First-principles data

Sn3Se2S2 in C2/m, at 600 K / r2SCAN+rVV10 / median free path ℓ of the phonons that carry heat: 7.6 nm / median phonon group velocity (heat-carrying modes): 1.6 km/s / median lifetime of the phonons responsible for heat conduction: 5.2 ps
half-Heusler LuNiSb, evaluated at temperature T = 300 K / r²SCAN / median free path ℓ of the phonons that carry heat: 52 nm / median phonon group velocity (heat-carrying modes): 2.4 km/s / median lifetime of the phonons responsible for heat conduction: 20 ps
MgRuO4 in P21/c, at 300 K / r²SCAN / median free path ℓ of the phonons that carry heat: 17 nm / median phonon group velocity (heat-carrying modes): 3.9 km/s / median lifetime of the phonons responsible for heat conduction: 3.9 ps
alpha-BeH2 in Ibam, at 300 K / r²SCAN / median free path ℓ of the phonons that carry heat: 29 nm / median phonon group velocity (heat-carrying modes): 5.4 km/s / median lifetime of the phonons responsible for heat conduction: 4.9 ps
Hg₂Ni₂OF₆ in Fd-3m, no. 227, evaluated at temperature T = 300 K / r2SCAN+U / median free path ℓ of the phonons that carry heat: 27 nm / median phonon group velocity (heat-carrying modes): 1.8 km/s / median lifetime of the phonons responsible for heat conduction: 15 ps
LaRh2O6 in P-31m, at 600 K / r²SCAN / median free path ℓ of the phonons that carry heat: 4.8 nm / median phonon group velocity (heat-carrying modes): 2.6 km/s / median lifetime of the phonons responsible for heat conduction: 2.3 ps
Na₄HgAs₂ in R-3m, no. 166, evaluated at temperature T = 300 K / r2SCAN+rVV10 / median free path ℓ of the phonons that carry heat: 24 nm / median phonon group velocity (heat-carrying modes): 1.8 km/s / median lifetime of the phonons responsible for heat conduction: 13 ps
Rb₂Ba₆Sb₅HO in I4/mcm, no. 140, evaluated at temperature T = 300 K / r2SCAN+rVV10 / median free path ℓ of the phonons that carry heat: 20 nm / median phonon group velocity (heat-carrying modes): 1.7 km/s / median lifetime of the phonons responsible for heat conduction: 10 ps
saltonseaite (K₃NaMnCl₆), evaluated at temperature T = 300 K / r2SCAN+U+rVV10 / median free path ℓ of the phonons that carry heat: 9.0 nm / median phonon group velocity (heat-carrying modes): 2.2 km/s / median lifetime of the phonons responsible for heat conduction: 3.5 ps
LaHO in P4/nmm, no. 129, evaluated at temperature T = 600 K / r²SCAN / median free path ℓ of the phonons that carry heat: 51 nm / median phonon group velocity (heat-carrying modes): 2.9 km/s / median lifetime of the phonons responsible for heat conduction: 13 ps
Ba2GaNbO6 in Fm-3m, at 600 K / r²SCAN / median free path ℓ of the phonons that carry heat: 11 nm / median phonon group velocity (heat-carrying modes): 3.3 km/s / median lifetime of the phonons responsible for heat conduction: 3.2 ps
TlHoS₂ in R-3m, no. 166, evaluated at temperature T = 300 K / r2SCAN+rVV10 / median free path ℓ of the phonons that carry heat: 11 nm / median phonon group velocity (heat-carrying modes): 1.8 km/s / median lifetime of the phonons responsible for heat conduction: 6.2 ps
MgFeCrO₄ in Imma, no. 74, evaluated at temperature T = 600 K / r2SCAN+U / median free path ℓ of the phonons that carry heat: 71 nm / median phonon group velocity (heat-carrying modes): 4.3 km/s / median lifetime of the phonons responsible for heat conduction: 13 ps
K₃Sc₃SnS₈ in R-3m, no. 166, evaluated at temperature T = 600 K / r²SCAN / median free path ℓ of the phonons that carry heat: 11 nm / median phonon group velocity (heat-carrying modes): 2.9 km/s / median lifetime of the phonons responsible for heat conduction: 3.5 ps
MnZrSnO₆ in P4₂nm, no. 102, evaluated at temperature T = 300 K / r2SCAN+U / median free path ℓ of the phonons that carry heat: 50 nm / median phonon group velocity (heat-carrying modes): 3.8 km/s / median lifetime of the phonons responsible for heat conduction: 12 ps
CaIr(BO₃)₂ in R-3, no. 148, evaluated at temperature T = 300 K / r²SCAN / median free path ℓ of the phonons that carry heat: 47 nm / median phonon group velocity (heat-carrying modes): 3.3 km/s / median lifetime of the phonons responsible for heat conduction: 12 ps